Computed values

Within HSE06, indium sulfide (In2S5) in C2/m is found to have a theoretical band gap of 1.79 eV.
manganese iron boride (MnFeB3) in Cmcm was studied in r²SCAN, where its theoretical band gap equals 0.00 eV.
Within r2SCAN+U, La2CoO4 in P42/ncm is found to have a theoretical band gap of 2.39 eV.
strontium magnesium palladium oxide (Sr7Mg16PdO24) in Fmm2 was studied in PBE0, where its theoretical band gap equals 4.52 eV.
Sr2CuFeO6 in Fm-3m was studied in HSE06, where its theoretical band gap equals 0.43 eV.
Within r2SCANh, tin vanadium oxide (Sn7VO16) in R-3 is found to have a theoretical band gap of 2.47 eV.
Within HSE06, cesium magnesium fluoride (Cs3Mg2F7) in I4/mmm is found to have a theoretical band gap of 8.60 eV.
In the lab, TiS2 (C6 (CdI2 type), P-3m1) shows an optical gap of 0.7 eV (298 K, near-stoichiometric, slightly Ti-rich). Within GW (G0W0@HSE06), cubic TiS2 in Fd-3m (start: HSE06) is found to have a theoretical band gap of 0.41 eV.
Within r²SCAN, Al2 Se1 Si1 in I-42d is found to have a theoretical band gap of 1.45 eV.
zinc aluminum oxide (ZnAl10O16) in R3m was studied in HSE06, where its theoretical band gap equals 6.42 eV.
Within r²SCAN, MgZrBi in P4/nmm is found to have a theoretical band gap of 0.00 eV.
Within HSE06, magnesium tin oxide (Mg6SnO8) in Fm-3m is found to have a theoretical band gap of 5.57 eV.
calcium yttrium oxide (CaY2O4) in Cmcm was studied in HSE06, where its theoretical band gap equals 4.72 eV.
Within HSE06, strontium magnesium zirconium oxide (Sr2MgZr3O9) in P4/mmm is found to have a theoretical band gap of 3.54 eV.
titanium vanadium nitride (Ti15VN8) in Imm2 was studied in r²SCAN, where its theoretical band gap equals 0.00 eV.
Na3Ni2SbO6 in C2/m was studied in HSE06, where its theoretical band gap equals 4.12 eV.
Cu16 Mg8 Ru1 Sn7 Te32 in I-42m was studied in HSE06, where its theoretical band gap equals 0.98 eV.
Within HSE06, lanthanum aluminum sulfide (La3AlS6) in Cmc21 is found to have a theoretical band gap of 3.09 eV.
Within HSE06, F1 I2 La1 in P63/mmc is found to have a theoretical band gap of 3.70 eV.
CuAl15Sn8O32 in P1 was studied in HSE06, where its theoretical band gap equals 1.41 eV.
Within HSE06, Al3 Cd1 Cr4 Mg4 S16 in P2/m is found to have a theoretical band gap of 0.00 eV.
Within HSE06, silver vanadium oxide (Ag3VO4) in C2/c is found to have a theoretical band gap of 2.04 eV.
Within r²SCAN, Ba3 Ge4 O26 Ta6 in P-62m is found to have a theoretical band gap of 3.55 eV.
As measured, Ga2Se3 (β, Cc) has a band gap of 1.98 eV (300 K, indirect, optical absorption). Within DD-RSH-CAM with spin-orbit coupling, gallium selenide (Ga2Se3) in P21/m is found to have a theoretical band gap of 2.28 eV.